## Ni₂PtMn (P4/mmm), on the lattice of Ni2PtPd
DFT-r2SCAN results
remark: without LO-TO splitting
highest zone-center phonon frequency: 248 cm⁻¹

## Sb₂STeSe (P2/m)
rVV10 results
volume: 29.1 Å³ per atom

## Nb4InC2Te (P-6m2)
DFT-PBEsol results
formation energy: -0.48 eV per atom

## LaInAl2N4 (I-4)
MS1 results
remark: doubtful
hole mass (harmonic mean over directions): 2.022 m_e

## zeta′-Au₅Sn, -0.75% uniaxial strain along [0001]
DFT-PBEsol results
remark: without LO-TO splitting
highest zone-center phonon frequency: 145 cm⁻¹

## CuGaSiSe₄ (I4̄)
DFT-HSE06 results
theoretical band gap: 2.63 eV

## Hf₄Fe (I4/m), at 6 GPa
DFT-PBEsol results
density of states within about 0.2 eV of the Fermi level: 1.034 states/eV per atom
spin polarisation near the Fermi level: 4.33 %
largest spin moment on one atom: 0.315 μB

## ordered ScBr₂I₀.₅Cl₀.₅ (Cm)
rVV10 results
volume: 31.2 Å³ per atom

## SrAl₂C₂ (P3̄m1), -0.5% biaxial strain in the (0001) plane
DFT-r2SCAN results
lattice constant a: 3.501 Å
lattice constant c: 6.599 Å
density: 3.926 g/cm³
mean distance to the nearest neighbour: 2.228 Å
shortest distance from C to its first shell of neighbours: 2.076 Å
longest distance from C to its first shell of neighbours: 2.144 Å

## MgPt₂Ni (C2/m)
DFT-r2SCAN results
density of states within about 0.4 eV of the Fermi level: 0.649 states/eV per atom
spin polarisation near the Fermi level: -41.14 %
largest spin moment on one atom: 0.847 μB

## CaMg₃Se₄ (Cm)
DFT-PBEsol results
theoretical band gap: 2.39 eV

## Li₂PbGeSe₄ (I4̄2m)
rev-vdW-DF2 results
remark: without LO-TO splitting
highest zone-center phonon frequency: 351 cm⁻¹